Computed values

[r2SCAN meta-GGA] Al2Cs2As2O7 [Imm2], (110) surface plane, top layer a half-occupied layer of CsO2, then As: surface energy γ = 1.03 J m-2
[r2SCAN meta-GGA] Ag2BaGe2 [I4/mmm], (101) surface plane, top layer a half-occupied layer of Ba, then Ag: E_vac − EF = 2.35 eV
[HSE06 hybrid DFT] double perovskite MoNiBa2O6, (111) surface plane, top layer a half-occupied layer of Ni, then BaO3, from the bulk band edges: IP = 5.51 eV
[r2SCAN with HSE06 band edges] inverse spinel magnesium gallate [Imma], Si atom occupying a Ga lattice site (Si_Ga), 4e (0, 0.25, 0.63): (0/+1) CTL above the VBM = 4.51 eV, (0/+1) CTL below the CBM = 0.04 eV